Computed values

* orthorhombic Cr$_{2}$MnMo$_{3}$V$_{6}$ in Cmmm, No. 65: HSE06 E$_{f}$ 0.18 eV per atom
* monoclinic Al$_{2}$GaScN$_{4}$ in Cm, No. 8: r2SCAN mean atomic volume 11.7 Å3/atom
* hexagonal Sn$_{3}$Cu$_{2}$Sc in P6/mmm, No. 191: HSE06 E$_{f}$ 0.13 eV per atom
* HfVSi2O7 in C2, at 1.5 GPa: BEEF-vdW net magnetic moment μ 0.27 μB/atom